{"formula": "gas-phase ligand exchange between IrF₆ and Al(CH₃)₃ to form Ir(CH₃)F₅ and Al(CH₃)₂F", "xc": "transition-state theory with Eckart tunneling on PBE0-D3(BJ)//ωB97X-D3(BJ)", "remark": "not checked against measurements; in ωB97M-V at 300 °C it's limited by collisions, so only an upper bound; overstated, as the saddle lies below the reactants; the pair may be trapped as a complex; strong spin-orbit coupling is left out", "log10 of the high-pressure-limit rate constant (cm³ molecule⁻¹ s⁻¹) at 100 °C": -9.5, "log10 of the high-pressure-limit rate constant (cm³ molecule⁻¹ s⁻¹) at 200 °C": -9.5, "log10 of the high-pressure-limit rate constant (cm³ molecule⁻¹ s⁻¹) at 300 °C": -9.4, "log10 of the high-pressure-limit rate constant (cm³ molecule⁻¹ s⁻¹) at 400 °C": -9.4}
{"formula": "gas-phase abstraction pathway from AlH(CH₃)₂ + H to Al(CH₃)₂ + H₂", "xc": "transition-state theory with Eckart tunneling on ωB97M-V//ωB97X-D3(BJ)", "remark": "in ωB97M-V at 300 °C it's limited by collisions, so only an upper bound; overstated, as the saddle lies below the reactants", "log10 of the high-pressure-limit rate constant (cm³ molecule⁻¹ s⁻¹) at 100 °C": -8.7, "log10 of the high-pressure-limit rate constant (cm³ molecule⁻¹ s⁻¹) at 200 °C": -8.7, "log10 of the high-pressure-limit rate constant (cm³ molecule⁻¹ s⁻¹) at 300 °C": -8.8, "log10 of the high-pressure-limit rate constant (cm³ molecule⁻¹ s⁻¹) at 400 °C": -9.1}
{"formula": "gas-phase reaction Hf(CH3O)(MeCp)2(CH3) + cyclo[NHSiH2NHSiH2] → Hf(cyclo[NSiH2NHSiH2])(CH3O)(MeCp)2 + CH4", "case": "second reactant: a molecular model of a silazane ring of two Si; surface modeled: silicon nitride", "xc": "transition-state theory with Eckart tunneling on r2SCAN-D4//ωB97X-D3(BJ)", "remark": "not checked against measurements; a structure keeps a stray imaginary mode", "log10 of the high-pressure-limit rate constant (cm³ molecule⁻¹ s⁻¹) at 100 °C": -24.1, "log10 of the high-pressure-limit rate constant (cm³ molecule⁻¹ s⁻¹) at 200 °C": -22.6, "log10 of the high-pressure-limit rate constant (cm³ molecule⁻¹ s⁻¹) at 300 °C": -21.5, "log10 of the high-pressure-limit rate constant (cm³ molecule⁻¹ s⁻¹) at 400 °C": -20.7}
{"formula": "gas-phase abstraction pathway from GaF₃ + H to GaF₂ + HF", "xc": "transition-state theory with Eckart tunneling on PW6B95-D3(BJ)//ωB97X-D3(BJ)", "log10 of the high-pressure-limit rate constant (cm³ molecule⁻¹ s⁻¹) at 100 °C": -13.3, "log10 of the high-pressure-limit rate constant (cm³ molecule⁻¹ s⁻¹) at 200 °C": -12.7, "log10 of the high-pressure-limit rate constant (cm³ molecule⁻¹ s⁻¹) at 300 °C": -12.2, "log10 of the high-pressure-limit rate constant (cm³ molecule⁻¹ s⁻¹) at 400 °C": -11.9}
{"formula": "gas-phase reaction WO₂Cl₂ + HI → WO₂ClI + HCl", "xc": "transition-state theory with Eckart tunneling on CCSD(T)//ωB97X-D3(BJ)", "remark": "the same calculation in ωB97M-V missed its lab check on rates; its basis overbinds saddles with such heavy atoms, so the barrier is probably too low", "log10 of the high-pressure-limit rate constant (cm³ molecule⁻¹ s⁻¹) at 100 °C": -21.4, "log10 of the high-pressure-limit rate constant (cm³ molecule⁻¹ s⁻¹) at 200 °C": -19.7, "log10 of the high-pressure-limit rate constant (cm³ molecule⁻¹ s⁻¹) at 300 °C": -18.6, "log10 of the high-pressure-limit rate constant (cm³ molecule⁻¹ s⁻¹) at 400 °C": -17.7}
{"formula": "gas-phase reaction NbBr₅ + HCOOH → Nb(HCOO)Br₄ + HBr", "xc": "transition-state theory with Eckart tunneling on r2SCAN-D4//ωB97X-D3(BJ)", "remark": "the same calculation in ωB97M-V missed its lab check on rates", "log10 of the high-pressure-limit rate constant (cm³ molecule⁻¹ s⁻¹) at 100 °C": -15.4, "log10 of the high-pressure-limit rate constant (cm³ molecule⁻¹ s⁻¹) at 200 °C": -15.1, "log10 of the high-pressure-limit rate constant (cm³ molecule⁻¹ s⁻¹) at 300 °C": -14.9, "log10 of the high-pressure-limit rate constant (cm³ molecule⁻¹ s⁻¹) at 400 °C": -14.7}
{"formula": "gas-phase ligand exchange via proton transfer TaF₅ + (CH₃)₃CNH₂ → Ta((CH₃)₃CNH)F₄ + HF", "xc": "transition-state theory with Eckart tunneling on PW6B95-D3(BJ)//ωB97X-D3(BJ)", "remark": "the same calculation in ωB97M-V missed its lab check on rates; the pair may be trapped as a complex", "log10 of the high-pressure-limit rate constant (cm³ molecule⁻¹ s⁻¹) at 100 °C": -19.9, "log10 of the high-pressure-limit rate constant (cm³ molecule⁻¹ s⁻¹) at 200 °C": -18.7, "log10 of the high-pressure-limit rate constant (cm³ molecule⁻¹ s⁻¹) at 300 °C": -17.8, "log10 of the high-pressure-limit rate constant (cm³ molecule⁻¹ s⁻¹) at 400 °C": -17.2}
{"formula": "the gas-phase reaction Ru(C2H5)Cp(CO)2 + B(OH)(OSiH3)2 → Ru(OB(OSiH3)2)Cp(CO)2 + C2H6", "case": "second reactant: a molecular model of boron's hydroxyl; surface modeled: silica", "xc": "transition-state theory with Eckart tunneling on PBE0-D3(BJ)//ωB97X-D3(BJ)", "remark": "not checked against measurements", "log10 of the high-pressure-limit rate constant (cm³ molecule⁻¹ s⁻¹) at 100 °C": -37.3, "log10 of the high-pressure-limit rate constant (cm³ molecule⁻¹ s⁻¹) at 200 °C": -32.8, "log10 of the high-pressure-limit rate constant (cm³ molecule⁻¹ s⁻¹) at 300 °C": -29.9, "log10 of the high-pressure-limit rate constant (cm³ molecule⁻¹ s⁻¹) at 400 °C": -27.8}